Computed values

Ti2Ni8IrPtAl4 (space group P4/mmm) by DFT (PBEsol) -> bulk elastic modulus 205 GPa
rhombohedral ZrNb4Al2C3 (space group R-3m, #166) by DFT (r2SCAN) -> bulk elastic modulus 190 GPa
hexagonal CaIr2Be3 (space group P6/mmm, #191) by DFT (PBEsol) -> bulk elastic modulus 144 GPa
cubic Sc3InO (space group Pm-3m, #221) by DFT (r2SCAN) -> bulk elastic modulus 106 GPa
tetragonal Ba3Cd2As2F4 (space group I4/mmm, #139) by r2SCAN+rVV10 -> bulk elastic modulus 55 GPa
monoclinic GeSi2O6 (space group C2, #5) by DFT (r2SCAN) -> bulk elastic modulus 42 GPa
orthorhombic V3WB2 (space group Amm2, #38) by DFT (r2SCAN) -> bulk elastic modulus 272 GPa
HfTaC2 (space group Fd-3m) by DFT (r2SCAN) -> bulk elastic modulus 294 GPa
V3B (space group Cmcm) by DFT (r2SCAN) -> bulk elastic modulus 226 GPa
trigonal NiCuAl3 (space group P-3m1, #164) by DFT (r2SCAN) -> bulk elastic modulus 132 GPa
trigonal Sc2Ti5B8C3 (space group P-3m1, #164) by r2SCAN+rVV10 -> bulk elastic modulus 238 GPa
tetragonal MgAl2Te2O10 (space group P42/mnm, #136) by DFT (r2SCAN) -> bulk elastic modulus 206 GPa
orthorhombic ScTi3V4W4B8C4 (space group Pmm2, #25) by DFT (r2SCAN) -> bulk elastic modulus 279 GPa
hexagonal Nb2PS (space group P-6m2, #187) by DFT (r2SCAN) -> bulk elastic modulus 189 GPa
tetragonal BeZnGa4SnGeP8 (space group P-42m, #111) by DFT (r2SCAN) -> bulk elastic modulus 85 GPa
hexagonal Sc2Hf4Al3 (space group P63/mcm, #193) by DFT (PBEsol) -> bulk elastic modulus 102 GPa